r2SCAN predicts that Al2Cu (C2/m) (+1% biaxial strain in the (001) plane) has a lattice constant a of 13.95 angstrom, a b-axis lattice constant of 2.799 angstrom, a length of lattice vector c of 4.601 angstrom, a crystallographic density D_x of 4.558 g/cc, an average nearest-neighbour interatomic distance of 2.622 angstrom and a shortest Al–X distance (X in the first shell) of 2.614 angstrom. In the lab, unstrained Al2Cu (θ, I4/mcm) shows a density of 4.36 g/cm³.
PBEsol predicts that Ge5Si (I-4m2) has a lattice constant a of 3.990 angstrom, a length of lattice vector c of 16.91 angstrom, a crystallographic density D_x of 4.826 g/cc and an average nearest-neighbour interatomic distance of 2.436 angstrom.
PBE+D3(BJ) gives trigonal S2Se8V2Zr3 (P3m1) a lattice constant a of 3.576 angstrom, a length of lattice vector c of 29.11 angstrom, a crystallographic density D_x of 5.519 g/cc and an average nearest-neighbour interatomic distance of 2.574 angstrom.
PBEsol predicts that fluorite-type CoSi2 (Fm-3m) ((111) plane strained biaxially by -0.75%) has a lattice constant a of 5.297 angstrom, a crystallographic density D_x of 5.146 g/cc, an average nearest-neighbour interatomic distance of 2.291 angstrom, a shortest Co–X distance (X in the first shell) of 2.291 angstrom, a longest center-to-vertex distance in the Co coordination polyhedron of 2.302 angstrom and a strain along the (111) plane normal of 0.589 %. Experimentally, unstrained CoSi2 (cubic, Fm-3m) has a density of 4.954 g/cm³. Experimentally, unstrained CoSi2 (fluorite type, Fm-3m) has a = 5.376 Å.